Simulation summary

formula	system	functional	remark	core-level Al 2p3/2 binding energy (from the vacuum level of the adsorbate-free surface, calibrated to one measured line) [eV]
clean α-Al₂O₃(0001) surface	surface Al atom (bonded to 3 O, and to N of the adsorbate; 0.3 Å above the adsorbate-free surface's top heavy atom; one of 2 alike) beside intact adsorbed ZrCp(NMe2)3, surface coverage 0.73 nm⁻²	HSE06 ΔSCF on r²SCAN+rVV10 geometries	its lab check passed, but had no case like this; partly dissociated, with a bond stretched by over 18%; its calibration, in a metal, may not carry over; at best metastable, as a reacted form is lower	78.00